Computed values

reaction ScCl* → Sc* + Cl* on Al/Sc-terminated Al3Sc(111) precovered with 13.8 Al per nm², 1.16 nm² cell; r2SCAN+rVV10//rev-vdW-DF2 (remark: this method puts whole depositions too far uphill); reaction energy for separately adsorbed reactants and products: 1.38 eV
substitutional N on the O site in amorphous Ga-Zn-O (Ga:Zn = 1:1), at an O site originally bonded to Ga at 1.80 Å, Zn at 1.85 Å, Zn at 1.96 Å; DD-PBE0 (remark: a learned potential made the glass; not checked against measurements, and a related check on crystals missed; one site in one model); reaction energy Er for occupying the vacant O site from ½N2 (charge state going from 0 to -1, electron chemical potential at the CBM, negative if downhill): -0.17 eV; reaction energy Er for occupying the vacant O site from ½N2 (charge state going from +2 to -1, electron chemical potential at the CBM, negative if downhill): -2.79 eV
hafnium zirconium oxide HfZrO4 in P2_1, boron substitutional on oxygen, an ordered alloy, on the 2a site with 2 Zr + 1 Hf + 1 O neighbours at a mean 2.21 Å, in the growth that favours it most, with chemical potentials relative to the elements of -0.18 eV for B and -4.2 eV for O; r2SCAN with HSE06 band edges (remark: not checked against measurements); defect formation energy ΔHD,q (q = -3, EF = EV): 18.08 eV
B-substituted wurtzite AlN (25% of all cation sites) with neighboring c-plane cation layers filled one by one, stress-free, Al36B12N48 cell, single domain; r2SCAN (remark: the same calculation in r2SCAN+rVV10 missed its lab check); d33 piezoelectric coefficient: 4.3 pm/V; d31 piezoelectric coefficient: -1.9 pm/V; d15 piezoelectric coefficient: -3.1 pm/V; thin-film piezoelectric coefficient d33,f along c, substrate-clamped: 3.21 pm/V
MgAl2O4 spinel in Fd-3m, interstitial sodium atom; HSE06; closest sodium–oxygen distance, charge state +1: 2.00 angstrom
second transition state in the aqueous oxidation of the Ge-Si bond of Ge(SiH3)2(OH)-SiH3 (a cluster model of SiGe) by HO2⁻, 3 further explicit waters, etchant at 1 mol/L, multistep oxidation; at this point: Ge-Si breaks; B3LYP-D4/C-PCM; Ge-Si bond distance (bond to the leaving group): 3.015 angstrom; magnitude of the imaginary frequency ν‡: 48 1/cm
splitting of surface-bound N2H4 into 2 surface-bound NH2 fragments on the (111) face of rhodium already carrying 7.9 NH per square nanometer, 1.01 nm² cell; harmonic transition-state theory on r2SCAN+rVV10//rev-vdW-DF2 (remark: the same calculation in rev-vdW-DF2 missed its lab check on clean surfaces' barriers; the barrier may be too high, as the path starts above the reactants' lowest state; the layer rearranges into a higher form than its reference, and a lower one may exist; any barrier to entering the layer is left out; the slab's lower magnetic state isn't used); log10 γ (reaction probability per gas-phase collision with the surface, no blocking by the layer, 300 °C): -4.8
interstitial hydrogen near the interface between amorphous HfO2 and the underlying amorphous InGa3Zn2O8, 4.9 Å into the amorphous InGa3Zn2O8 from interface 1, bonded to 1 O at charge +1, bonded to 1 Ga + 1 Zn at charge -1; r2SCAN (remark: one site in one model; one charge is only metastable; its depth differs with its charge; the same calculation in HSE06 missed its lab check); thermodynamic charge-state transition energy (+1/-1) measured from the valence band top of amorphous InGa3Zn2O8: 2.81 eV